| crystal | system | functional | remark | thermochemical threshold at 0 K [eV] |
|---|---|---|---|---|
| the gas-phase dissociative electron attachment e⁻ + Rh(NMe2)3 → Rh(NMe2)2⁻ + NMe2 | - | ωB97M-V//ωB97X-D3(BJ) | not checked against measurements; a ground state's spin is unsure; spin-contaminated | 1.21 |
| gas-phase DEA reaction NbO(NH2)3 + e⁻ → Nb(NH2)3⁻ + O | - | PBE0-D3(BJ)//ωB97X-D3(BJ) | not checked against measurements; a structure keeps a stray imaginary mode; a ground state's spin is unsure | 7.55 |
| the gas-phase dissociative electron attachment e⁻ + HfMeCl3 → HfMeCl2 + Cl⁻ | - | ωB97M-V//ωB97X-D3(BJ) | not checked against measurements | 1.84 |
| the gas-phase dissociative ionization e⁻ + ZnCl(NMe2) → ZnCl + NMe2⁺ + 2 e⁻ | - | PBE0-D3(BJ)//ωB97X-D3(BJ) | not checked against measurements; a ground state's spin is unsure; the ion is taken intact, though it has a lower isomer | 11.36 |
| the gas-phase ion-pair formation e⁻ + MoCp2(OH)2 → MoCp(OH)2⁺ + Cp⁻ + e⁻ | - | PBE0-D3(BJ)//ωB97X-D3(BJ) | not checked against measurements; a ground state's spin is unsure | 6.91 |
| dissociative electron attachment to gas-phase GeF3(NH2) forming NH2⁻ and GeF3 | - | PBE0-D3(BJ)//ωB97X-D3(BJ) | not checked against measurements | 3.19 |
| the gas-phase dissociative ionization e⁻ + AlMe2(O2CH) → AlMe2⁺ + O2CH + 2 e⁻ | - | PBE0-D3(BJ)//ωB97X-D3(BJ) | not checked against measurements | 11.94 |
| gas-phase dissociative ionization e⁻ + ZnMe(SH) → Zn(SH)⁺ + CH3 + 2 e⁻ | - | CCSD(T)//ωB97X-D3(BJ) | not checked against measurements | 11.34 |
| gas-phase dissociative electron attachment e⁻ + 1-C4H8 → allyl + CH3⁻ | parent molecule: 1-butene, allyl: allyl radical | B2GP-PLYP-D3(BJ)//ωB97X-D3(BJ) | not checked against measurements | 3.14 |
| the gas-phase dissociative ionization e⁻ + Ge(vinyl)3 → Ge(vinyl)2⁺ + C2H3 + 2 e⁻ | - | B2GP-PLYP-D3(BJ)//ωB97X-D3(BJ) | not checked against measurements | 10.09 |
| ion-pair dissociation of gaseous AlCl into Al⁺ and Cl⁻ by electron impact | - | PBE0-D3(BJ)//ωB97X-D3(BJ) | not checked against measurements | 7.67 |
| gas-phase ion-pair formation e⁻ + LaMe2(OH) → LaMe(OH)⁺ + CH3⁻ + e⁻ | - | PBE0-D3(BJ)//ωB97X-D3(BJ) | not checked against measurements | 7.72 |